RhRu4Ni3 [P2/m] / r2SCAN+rVV10 / formation energy: 0.2 eV per atom
Co5PdPt2 [R3m] / EAM (force field) / volume: 13 Å³ per atom